DFT results

the hafnium zirconium carbide HfZr₃C (Pm-3m) was studied in DFT-PBEsol, where its bulk modulus equals 138 GPa.
Within PET-MAD-S 1.6 (machine-learned potential), the Mo-Al-Cu compound MoAl₃Cu₂ (P4/mmm) is found to have a polycrystalline shear modulus in the Voigt-Reuss-Hill approximation of 54.78 GPa, a modulus of elasticity (Hill average) of 145.2 GPa, a single-crystal elastic constant C11 of 212.3 GPa, a single-crystal elastic constant C12 of 94.87 GPa, a single-crystal elastic constant C13 of 123.2 GPa and a single-crystal elastic constant C33 of 148.6 GPa.
Ge2SnS2Se4 (P3m1) was studied in HSE06+D3(BJ), where its computed minimum direct band gap equals 1.069 eV and its hole conductivity effective mass (directional harmonic mean) equals 0.435 m0.
Within PET-OMAD-S (machine-learned potential), CaSiN₂ (I-42d) is found to have a ΔE_f of -1.39 eV per atom.
the Fe-Co-Pt compound Fe₂CoPt₃ (P2/m) was studied in r²SCAN+rVV10, where its computed E_gap equals 0.00 eV.
ordered Cs₂CaTe₁.₅S₀.₅ (Cm) was studied in DFT-r2SCAN, where its hole conductivity effective mass (directional harmonic mean) equals 1.297 m0, its Γ-point frequency of the computational cell's topmost phonon branch equals 278.4 1/cm and its energy of mixing ΔE_mix (reference states: Cs₂CaTe₂ and Cs₂CaS₂, both in space group Ibam) equals 4.105 meV atom⁻¹.
Within HSE06+D3(BJ), the sodium platinum bromide Na₂PtBr₆ (R-3) is found to have a computed E_gap of 2.63 eV.
Within DFT-r2SCAN, YBi₃O₄Se₂ (Amm2) (remark: doubtful) is found to have an electron effective mass m* of 0.36 m0.
the niobium vanadium ruthenium carbide NbVRuC (P-6m2) was studied in r²SCAN+SOC, where its ΔE_f equals -0.41 eV per atom.
CsNaO₂Cl (Cm) was studied in SevenNet-0 (machine-learned potential) (remark: doubtful: it relaxed to a cell whose proportions differ from the given one's by over 8%), where its volume per atom equals 23.8 Å^3/atom.
Within DFT-HSE06, AgInSnTe3Se (P1) is found to have a lattice constant a of 6.228 angstrom, a unit cell dimension b of 6.280 angstrom, a c lattice constant of 7.424 angstrom, a volumetric mass density of 5.639 g/cm3 and a mean NN distance of 2.683 angstrom.
the Ta-Ni-Sn compound TaNi₆Sn (P4/mmm) (biaxially strained by +2% in the (110) plane, cell otherwise fixed) was studied in EV93, where its density of states within about 0.2 eV of the Fermi energy equals 0.607 states/eV per atom.
Within DFT-PBEsol, the yttrium aluminum oxide Y₄Al₂O (I4/mmm) (remark: doubtful) is found to have a ρ_ab (phonon-limited, 300 K) of 97.12 μΩ-cm, a phonon-limited resistivity along the c axis at 300 K of 80.98 μΩ-cm, an electron-phonon coupling constant λ of 0.384 and an electronic MFP λ_e (T = 300 K) of 4.081 nm.
Within vdW-DF3-opt2, the hafnium zinc tin nitride Hf₄ZnSnN₂ (P-6m2) is found to have a computed E_gap of 0.00 eV.
Within DFT (LDA), ordered KSe₀.₅S₀.₅ (P6₃mc) is found to have a computed E_gap of 1.09 eV.
the Ni-Bi compound Ni₂Bi (Fd-3m) was studied in SevenNet-0 (machine-learned potential), where its longitudinal sound velocity v_l (polycrystalline) equals 3.132 km/s, its transverse acoustic velocity v_T in polycrystalline form equals 0.683 km/s and its Θ_D (elastic) equals 92.66 K.